compound  case  theory  remark  net Ir growth per cycle (400 °C) [atoms/nm²]
thermal ALD of Ir on Ir(100) using Ir(acac)(CO)2 and NH3  doses: 10 Pa for 2 s then 100 Pa for 10 s, with 5 s purges, acac: acetylacetonate  a mean-field microkinetic model on rev-vdW-DF2 (worse than guessing on published processes)  this model missed its lab check; the model has no sink for the precursor's carbon, so any that stays limits growth; saturation is unsure, as dense layers rebuild the surface; self-limited growth  1.1